Computed values

crystal; system; theory; remark; initial-state part of the V 2p3/2 shift (relative to V bonded to 4 O in gaseous VO(OiPr)3) [eV]
(101) surface of α-cristobalite SiO2 with a single-silanol density of 4.9 nm⁻²; "V atom (in C3H8O2V; bonded to 2 O and H, and to O of the surface) of the adsorbed product of the step O-VO(OiPr)2* → O-VHO(OiPr)* + Me2C=O (earlier: VO(OiPr)3 binds at O-H and loses OiPr as iPrOH), at a coverage of 0.61/nm²"; r²SCAN ΔSCF on r²SCAN+rVV10 geometries; "not checked against measurements; the product may have lower forms; less sure for a transition metal in a compound"; 0.76